Calculated properties

We ran r2SCAN+rVV10 on tetragonal tantalum telluride Ta₃Te₂ [I4/mmm, no. 139] and found that its volumetric mass density is 11.83 g/cm³, its formation energy with respect to competing phases is 9 meV/atom, its cohesive energy per atom is 6.22 eV atom⁻¹ and its total DOS at the Fermi energy is 0.46 per eV per atom.